Calculated properties

Compound & Symmetry & Functional & Width of the photon-energy range with hyperbolic dispersion [eV] & Mean imaginary part of the interband dielectric function from 800 to 2500 nm \\
\hline
Ca₂Rh₂Sb & C2/c & r2SCAN & 0.00 & 30 \\